Calculated properties

[HSE06] ordered InAs₀.₈₇₅Sb₀.₁₂₅ in R3, no. 146, neutral As-on-In antisite defect (AsIn) (site 2 of 4), supercell size: 32 atoms: theoretical widest DOS gap near the Fermi level E_F = 0.582 eV, theoretical E_gap (HOMO-LUMO) = 0.582 eV
[HSE06] ZnCd₆MgSe₈ in P4̄2m, no. 111, neutral missing Cd atom (VCd) (site 2 of 3), supercell size: 32 atoms: theoretical widest DOS gap near the Fermi level E_F = 1.306 eV, theoretical E_gap (HOMO-LUMO) = 0.000 eV, net spin magnetization integrated over the cell = 1.998 μ_B, max. atomic spin moment m_s = 0.320 μ_B
[HSE06] SbVO₄ in I4₁md, no. 109, neutral missing vanadium atom (Va(V)), supercell size: 24 atoms (remark: doubtful): theoretical widest DOS gap near the Fermi level E_F = 2.179 eV
[r2SCAN] MgPb3S3Se in R3m: theoretical widest DOS gap near the Fermi level E_F = 0.564 eV, theoretical E_gap (HOMO-LUMO) = 0.564 eV